interstitial H in non-crystalline Ga-Sn oxide of metal ratio Ga:Sn = 1:1, mean over sites; HSE06 (remark: a learned potential made the glass; probably too shallow; leaves out levels buried in the valence band, so may be too shallow); E_KS − E_CBM for the occupied H level, q = -1 -1.98 eV